Within PET-MAD-S 1.6 (machine-learned potential), PtPdGeSi (P2_1/m, No. 11) is found to have a Hill shear modulus of 60.15 GPa, a VRH Young's modulus of 157.8 GPa, a Poisson's ratio ν_H in the Hill approximation of 0.312, an aggregate compressional wave velocity V_P of 4.546 km/s, a polycrystalline shear wave velocity of 2.376 km/s and a Debye temperature (elastic) of 316.2 K.

Within PBEsol, a neutral tellurium-site vacancy (next to 4 Mg) in Mg2ZnSTe2 (P3m1, No. 156) (24-atom cell, from the pure elements) (remark: doubtful: it includes the strain energy of another functional's geometry) is found to have an energy of formation of 3.08 eV.